DFT results

Formula  Space group  Case  Method  Remark  Result
ordered CdS0.6Te0.4  Imm2, No. 44  -  PBEsol  -  ΔHf -0.50 eV atom⁻¹
RuTi2Ge2  P4/mbm, No. 127  -  r2SCAN+SOC  -  ΔHf -0.63 eV atom⁻¹
Zn3AuZr2  R-3m, No. 166  -  PET-OMat-S (machine-learned potential)  -  second-order elastic constant C44 50.22 GPa; ν_VRH 0.311; speed of sound (longitudinal, polycrystalline) 4.267 km/s; shear sound speed (polycrystalline) 2.235 km/s; Debye temperature from elastic constants 286.3 K
C6H18Cr2N12  R-3  -1.6% uniaxial strain along [1-100]  r2SCAN+rVV10  -  net spin moment 0.16 μ_B/atom
Na2H16SO12  P-1, No. 2  biaxial ε∥ = +2.25%, (001) plane  r2SCAN+D3(BJ)  -  calculated minimum vertical band gap 5.817 eV
C6H8N2O2  P21/c, No. 14  -  r2SCAN+D3(BJ)  without LO-TO splitting  highest Γ-point phonon frequency 3191 cm-1
NiCo3MoSi7  Pmm2, No. 25  -  PBEsol  -  near-Fermi-level density of states (DOS, window half-width ≈ 0.4 eV) 0.299 states/eV per atom
Bi2CdK2Rb2  R-3m, No. 166  -  r²SCAN  -  cell volume per atom 49.4 Å3/atom